Computed values

The band of the rock of BH2 bonded to Si (one mode per cell) at the reacting site after the step BH3(g) → BH2* + H* (at an adatom and the nearest rest atom (bare Si and bare Si)) on clean Si(111)-2×2 with adatoms (A_cell = 1.5 nm²) was studied in rev-vdW-DF2 (remark: not checked against measurements; the product may have lower forms), where its integrated IR absorption intensity per cell, polarised along the surface normal equals 0.0 km/mol.
The band of the O-H stretch of OH bonded to Hf and Si (one mode per cell) at the reacting site before the step Hf-O-H* + HfCl4 → Hf-O-HfCl3* + HCl (earlier: HfCl4 binds at O-H and loses Cl as HCl, then H2O replaces the grafted group's Cl with OH, releasing HCl (three times)) on α-cristobalite SiO2(101) with 4.9 single silanols per nm² (1.6 nm² cell) was studied in rev-vdW-DF2 (remark: not checked against measurements), where its integrated IR absorption intensity per cell, polarised along the surface normal equals 13 km/mol.